## Mg8Mn3O11 (R-3m)
r2SCAN results
shear modulus μ: 108 GPa
tensile modulus: 265 GPa

## tetragonal Sr₂NiO₃F (I4mm, tetragonal)
r2SCAN results
shear modulus μ: 60 GPa
tensile modulus: 153 GPa

## NaMnGe2O6 (C2/c)
r²SCAN+U results
shear modulus μ: 48 GPa
tensile modulus: 122 GPa

## CoAl5 (I4/mcm)
r2SCAN results
shear modulus μ: 57 GPa
tensile modulus: 145 GPa

## weberite (Na₂MgAlF₇)
r²SCAN+rVV10 results
shear modulus μ: 47 GPa
tensile modulus: 116 GPa

## rhombohedral Sc₂GeS (R3̄m, rhombohedral)
r2SCAN results
shear modulus μ: 52 GPa
tensile modulus: 129 GPa

## monoclinic Cd₃₁TiO₁₆Te₁₆ (C2, monoclinic)
r2SCAN results
shear modulus μ: 15 GPa
tensile modulus: 40 GPa

## monoclinic anhydrous sodium alum (NaAl(SO₄)₂) (C2/m, monoclinic)
r²SCAN+rVV10 results
shear modulus μ: 43 GPa
tensile modulus: 104 GPa

## BiGaTeO6 (P312)
r²SCAN+rVV10 results
shear modulus μ: 69 GPa
tensile modulus: 180 GPa

## cubic Y₂Mn₂O₇ (Fd3̄m, cubic)
r2SCAN results
shear modulus μ: 121 GPa
tensile modulus: 306 GPa

## triclinic Cd₁₅AuO₈Te₈ (P1, triclinic)
r2SCAN results
shear modulus μ: 13 GPa
tensile modulus: 36 GPa

## V2SiO5 (Fddd)
r2SCAN results
shear modulus μ: 72 GPa
tensile modulus: 193 GPa

## monoclinic Hf₃BSe₃ (P2₁/m, monoclinic)
r2SCAN results
shear modulus μ: 60 GPa
tensile modulus: 144 GPa

## BGO (bismuth orthogermanate)
r2SCAN results
shear modulus μ: 45 GPa
tensile modulus: 108 GPa

## tetragonal Ru₂TaIn (P4/mmm, tetragonal)
r2SCAN results
shear modulus μ: 103 GPa
tensile modulus: 267 GPa

## trigonal Mg₂TaIr₃ (P3̄m1, trigonal)
r2SCAN results
shear modulus μ: 120 GPa
tensile modulus: 302 GPa

## rhombohedral ZnInAsTe (R3m, rhombohedral)
r²SCAN+rVV10 results
shear modulus μ: 26 GPa
tensile modulus: 67 GPa

## rhombohedral Ba₂Hf₇O₁₆ (R3̄, rhombohedral)
r²SCAN+rVV10 results
shear modulus μ: 92 GPa
tensile modulus: 240 GPa

## tetragonal TiCdAl₂ (P4/mmm, tetragonal)
r2SCAN results
shear modulus μ: 72 GPa
tensile modulus: 176 GPa

## tetragonal Li₂SnN₂ (I4̄2d, tetragonal)
r2SCAN results
shear modulus μ: 50 GPa
tensile modulus: 127 GPa

## BiCd2O2(AsO4) (Cmc21)
PBEsol results
shear modulus μ: 28 GPa
tensile modulus: 76 GPa

## cubic PdCdSb (F4̄3m, cubic)
r2SCAN results
shear modulus μ: 24 GPa
tensile modulus: 66 GPa

## monoclinic ZrNb₅C₄ (C2/m, monoclinic)
LDA results
shear modulus μ: 118 GPa
tensile modulus: 304 GPa

## cubic uranium dinitride (UN₂) (Fm3̄m, cubic)
r²SCAN+rVV10 results
shear modulus μ: 107 GPa
tensile modulus: 284 GPa

## orthorhombic ordered V₅Ge₁.₅Si₁.₅ (Fmm2, orthorhombic)
r2SCAN results
shear modulus μ: 123 GPa
tensile modulus: 291 GPa

## Ca4AlTi3Si4O19F (P-1)
r2SCAN results
shear modulus μ: 77 GPa
tensile modulus: 194 GPa

## Zr3O2 (R-3c)
r2SCAN results
shear modulus μ: 109 GPa
tensile modulus: 275 GPa

## TlTa2S4 (P-6m2)
r²SCAN+rVV10 results
shear modulus μ: 32 GPa
tensile modulus: 81 GPa

## hexagonal Nb₃AsSe₃ (P6₃/m, hexagonal)
r2SCAN results
shear modulus μ: 49 GPa
tensile modulus: 124 GPa

## orthorhombic Ba₂In (Pnma, orthorhombic)
r2SCAN results
shear modulus μ: 7 GPa
tensile modulus: 18 GPa

## calcite-type scandium orthoborate
r2SCAN results
shear modulus μ: 86 GPa
tensile modulus: 222 GPa

## Ni7Cu3 (R-3m)
r2SCAN results
shear modulus μ: 88 GPa
tensile modulus: 231 GPa